Calculated properties

AlZnAuSc, (110)-oriented film, approximately 9 Å thick, with Li on the outermost Zn sites; rMS-RPBEl; DOS within ~0.2 eV of E_F: 0.548 states/eV per atom
(1 0 1) Pd3Sc2Mg surface [P4/mmm, tetragonal], 9.3 Å slab; r2SCAN+rVV10; DOS within ~0.2 eV of E_F: 0.513 states/eV per atom
(0 0 1) NiBaGe surface [Cmce, orthorhombic], 11.6 Å slab; GGA-PBEsol; DOS within ~0.2 eV of E_F: 0.990 states/eV per atom
(0 0 1) Sn2AuLi2 surface [I41/amd, tetragonal], 4.9 Å slab; r2SCAN+SOC (remark: doubtful); DOS within ~0.2 eV of E_F: 0.559 states/eV per atom
(1 0 0) SnPd2Sc2 surface [P4/mbm, tetragonal], 7.5 Å slab; r²SCAN; DOS within ~0.2 eV of E_F: 0.502 states/eV per atom
Zr2AsN [P4/mmm]; rev-vdW-DF2; DOS within ~0.2 eV of E_F: 0.445 states/eV per atom; mean Fermi velocity ⟨v_F⟩: 7.243 10⁵ m/s
Al6Zn2Ni [P-62m, hexagonal]; GGA-PBEsol; DOS within ~0.2 eV of E_F: 0.299 states/eV per atom
Ni2PtCo3, (100)-oriented film, about 11 Å thick, orientation given in the ordered crystal's axes, with palladium in place of the outermost nickel; HISS; DOS within ~0.2 eV of E_F: 0.262 states/eV per atom; electron spin polarization in an energy window around E_F: -12.45 %; maximum spin magnetic moment on a single atom: 2.351 μ_B
(1 1 0) InZnHf2 surface [P4/mmm, tetragonal], 10.7 Å slab; MS-PBEl; DOS within ~0.2 eV of E_F: 1.002 states/eV per atom
(1 0 0) Au4Pt5 surface [I4/mmm, tetragonal], 8.5 Å slab; DFT-LDA; DOS within ~0.2 eV of E_F: 1.202 states/eV per atom
Mg3Rh2NiIn3 [P-62m]; r²SCAN (remark: doubtful: the k-mesh, or the interpolation on it, may be too coarse); DOS within ~0.2 eV of E_F: 0.379 states/eV per atom
(0 1 0) NiVGe surface [P21/m, monoclinic], 10.1 Å slab; GGA-PBEsol; DOS within ~0.2 eV of E_F: 0.776 states/eV per atom
(0 0 1) Zn4Ag surface [I4/mmm, tetragonal], 9.6 Å slab; vdW-DF (remark: doubtful); DOS within ~0.2 eV of E_F: 0.392 states/eV per atom
(0 0 1) Sn3Au3K surface [Pmmn, orthorhombic], 9.3 Å slab; optB86b-vdW; DOS within ~0.2 eV of E_F: 0.431 states/eV per atom
(10-10) Bi2Ti6P surface [P-62m, hexagonal], 6.3 Å slab; r2SCAN+D3(BJ); DOS within ~0.2 eV of E_F: 1.137 states/eV per atom
In3Ga4Ge2 [P-62m], (10-10) surface, 18.8 Å film; SG4; DOS within ~0.2 eV of E_F: 0.425 states/eV per atom
(0 0 1) Al12Si surface [Im-3, cubic], 11.4 Å slab; DFT-LDA; DOS within ~0.2 eV of E_F: 0.400 states/eV per atom
(10-10) Ga2Pd2ScLa surface [P-3m1, trigonal], 11.5 Å slab; BLYP (remark: doubtful); DOS within ~0.2 eV of E_F: 0.865 states/eV per atom
(1 1 0) ZnPdRhY surface [F-43m, cubic], 6.8 Å slab; r2SCAN+D3(BJ)-ATM (remark: doubtful); DOS within ~0.2 eV of E_F: 0.473 states/eV per atom
(0 0 1) Ni5Co surface [P2/m, monoclinic], 12.0 Å slab; r²SCAN; DOS within ~0.2 eV of E_F: 1.047 states/eV per atom; electron spin polarization in an energy window around E_F: -72.11 %; maximum spin magnetic moment on a single atom: 1.920 μ_B
AgZrHfMg, (110)-oriented film, approximately 9 Å thick, with Zn on the outermost Ag sites; HSE; DOS within ~0.2 eV of E_F: 0.583 states/eV per atom
Y5Te [P4/mmm], (110) surface, 8.0 Å film; GGA-PBEsol; DOS within ~0.2 eV of E_F: 1.512 states/eV per atom
(0 0 1) FeHfGe surface [I4/mmm, tetragonal], 6.6 Å slab; r²SCAN; DOS within ~0.2 eV of E_F: 0.519 states/eV per atom; electron spin polarization in an energy window around E_F: -12.27 %; maximum spin magnetic moment on a single atom: 2.607 μ_B
(10-10) Ga3PdSc2 surface [P63/mmc, hexagonal], 4.6 Å slab; SOGGA; DOS within ~0.2 eV of E_F: 1.016 states/eV per atom